## TaF5 adsorbed on Si-terminated TaSi2(10-12) precovered with 3.9 N(CH3)2 per nm², 1.53 nm² cell
rev-vdW-DF2 results
longest Ta-F bond length within the adsorbate: 1.89 Å